{"formula": "tetragonal Sn4SbAs2(1 0 1) slab", "sg": "I-42m", "case": "5.2 Å thick layer", "xc": "HSE12s", "vacuum work function [eV]": 4.6}